First-principles data

With r2SCAN, we obtain for GeO2, doped with 10^19.3 cm⁻³ Ga, grown at 900 °C with anion share 1 an acceptor level of 0.112 eV.
With r2SCAN+rVV10, we obtain for La4Sn (space group No. 87) a density of 6.93 g/cm³, an energy above competing phases of 56 meV/atom, a cohesive energy of 4.49 eV/atom and a states at Fermi level of 1.23 per eV per atom.
With PBE, we obtain for the (111) surface of Y2RuPd (space group Fm-3m) a work function of 3.27 eV.
Calculations on the (11-21) surface of LiGdPt2P2 (space group P-3m1) with RPBE yield a barrier to splitting adsorbed N2 in RPBE of 2.25 eV, a barrier to splitting gaseous N2 in RPBE of 2.06 eV, an energy of N2's fragments side by side in RPBE of -0.15 eV, a transition-state energy for splitting N2 in RPBE of 2.06 eV and an adsorption energy of whole N2 in RPBE of -0.19 eV.
Calculations on Sr2ScAlO5 (space group No. 46) with r2SCAN+rVV10 yield a volume of 13.6 Å³/atom.
With DD-r2SCANH with spin-orbit coupling, we obtain for BePtF6 (space group No. 148) a computed band gap of 6.46 eV.
Calculations on BaNiGa2 (space group No. 63) with r2SCAN yield a volume of 21.9 Å³/atom.
With r2SCAN, we obtain for ordered Mg0.75Zn0.25O (space group No. 65) a density of 4.47 g/cm³, an energy above competing phases of 24 meV/atom and a cohesive energy of 4.86 eV/atom.
Calculations on O1-lithium titanium disulfide with r2SCAN+rVV10 (remark: the magnetic order is undecided) yield a largest atomic moment of 0.62 μB, a magnetisation of 0.15 T, a size of the spin polarisation at Fermi level of 27 % and a lead of parallel spins over the best other order of 3 meV per magnetic atom.
With r2SCAN+rVV10, we obtain for the (0001) surface of HfCu2As2 (space group P-3m1) a work function of 4.94 eV.
With r2SCAN, we obtain for SrSnAs2O6 (space group No. 148) a density of 5.20 g/cm³ and a cohesive energy of 4.63 eV/atom.
With r2SCAN, we obtain for GaAs-based alloy (GaP fraction: 40%, dopant: Be, doping level: 10^18.25/cm³, growth temp.: 900 °C, anion share: 0.4) (remark: in holes, at the solubility limit) a log10 of the doping limit per cm³ of 20.41.